Formula & Symmetry & Case & measured & Functional & Computed E_g [eV] \\
\hline
SiS2 & Pna21 & - & - & LDA & 3.0 \\
Ba4AsP & P4/mmm & (101) surface, 17.6 Å film & - & HSE06 & 0.0 \\
(010)-oriented double perovskite MgLa₂ZrO₆ surface & - & 11.5 Å film & - & HISS+SOC & 5.3 \\
calcium oxide (CaO₂) & No. 33 & (010) facet, 5.4 Å film & - & HSE06 & 2.9 \\
rubidium palladium hydride (Rb₂PdH₄) & No. 136 & (100) facet, 14.5 Å film & - & r2SCAN & 3.1 \\
Cu2CdSiS2Te2 & Fmm2 & (110) surface, 5.8 Å film & - & PBEsol & 0.7 \\
Ruddlesden–Popper Sr₃V₂O₇ & - & - & - & HSEsol & 0.0 \\
ordered Mg₀.₄Hg₀.₆Te & No. 22 & - & - & HSE06 & 1.0 \\
titanium tantalum antimonide (TiTaSb) & No. 139 & (100) facet, 6.0 Å film & - & PBEsol & 0.0 \\
(100)-oriented BaLaNO surface & No. 29 & 11.1 Å film & - & HISS & 1.7 \\
GeSe & Imm2 & - & GeSe (orthorhombic): band gap = 1.2 eV (approximate value) & HSE06 & 1.1 \\
YSeO3F & P21/m & (010) surface, 7.0 Å film & - & r2SCAN+D3(BJ)-ATM & 4.7 \\
molybdenum nickel boride (MoNiB₂) & No. 11 & (010) facet, 12.1 Å film & - & HSE06 & 0.0 \\
Co-Ni compound Co₂Ni & No. 139 & (110) facet, 3.4 Å film & - & PBEsol & 0.0 \\
La-Cu-Ga compound La₂Cu₃Ga₆ & No. 189 & (101̄0) facet, 6.6 Å film & - & HISS & 0.0 \\
Nb-Mo-Zn compound Nb₂MoZn & No. 123 & - & - & PBEsol & 0.0 \\
Sr-Mg-Au compound SrMgAu & No. 62 & (001) facet, 4.5 Å film & - & PBEsol & 0.0 \\
Hf2Mn3Fe & P63/mmc & (10-10) surface, 8.3 Å film & - & PBEsol & 0.0 \\
Pd-Ni-Au-Sn compound Pd₂NiAu₃Sn₆ & No. 12 & - & - & HSE06 & 0.0 \\
Rh-Cu compound Rh₂Cu₅ & No. 15 & (110) facet, 8.3 Å film & - & WC & 0.0 \\
Co-Cu-Sn compound CoCu₅Sn₆ & No. 148 & - & - & HSE03 & 0.0 \\
cadmium tin selenide (Cd₄SnSe₅) & No. 139 & (100) facet, 6.0 Å film & - & HSE06 & 0.0 \\
cesium aluminum antimonide (Cs₆AlSb₃) & No. 11 & (010) facet, 9.7 Å film & - & PBEsol & 0.3 \\
Nb4Pt & Fmmm & (100) surface, 5.2 Å film & - & r2SCAN & 0.0 \\
Co4Pt4Ni & I4/mmm & (100) surface, 7.9 Å film & - & PBEsol+SOC & 0.0 \\
MnSnS4 & P2/m & - & - & PBEsol+DMFT & 0.0 \\
Cr-Co-Ga compound CrCo₅Ga₄ & No. 123 & (110) facet, 8.0 Å film & - & HSE06 & 0.0 \\
Ca-La-Ni compound CaLa₂Ni₂ & No. 65 & (100) facet, 8.3 Å film & - & HISS & 0.0 \\
La-Ru-Pd compound La₂RuPd & No. 225 & (110) facet, 10.1 Å film & - & optB88-vdW & 0.0 \\
Ti-V-Fe-Co compound TiVFeCo & No. 216 & (110) facet, 6.1 Å film & - & PBEsol+DMFT & 0.0 \\
yttrium nickel boride (Y₂Ni₃B₆) & No. 65 & - & - & r2SCAN & 0.0 \\
LaFeF6 & Fm-3m & (001) surface, 4.3 Å film & - & HSE06 & 4.2 \\